- amorphous Ta2O5 with 4.7 OH per nm², etch step *Ta + *OH + HCl(g) + H2O(g) → *Ta-Cl + H2O(g) + H2O(g) (HCl turning OH into H2O, with H2O as the proton's relay), at a site with one Ta that starts bonded to O at 1.90, O at 1.90, O at 1.90, O at 2.04, O at 2.09 and O at 2.10 Å, 1.27 nm² cell: r2SCAN+rVV10 (remark: one patch of a glass that a learned potential made; the surface is metastable, as it has a lower form) bond length d_Ta–Cl in the product for the bond formed in the reaction 2.48 Å